Computed values

CsLaTiO4 [P4/nmm, tetragonal] by PBE => mean atomic volume 17.2 A^3/atom
Cs2WO4 [P-3m1, trigonal] by HSE06 => calculated band gap 6.18 eV